Simulation summary

| formula | symmetry | case | functional | result |
|---|---|---|---|---|
| Hf₂VW₃ | P4/mmm | in the unit cell of Ta₂VW₃ | r2SCAN+SOC | electronic density of states near the Fermi level (within about 0.2 eV) 1.231 states/eV per atom |
| HfTiCSi | Pm | (100) in-plane biaxial strain of +2% | DFT (r2SCAN) | electronic density of states near the Fermi level (within about 0.2 eV) 0.375 states/eV per atom; energy relative to the unstrained structure 11.14 meV/atom; avg. in-plane stress (+ = tension) 6.064 GPa |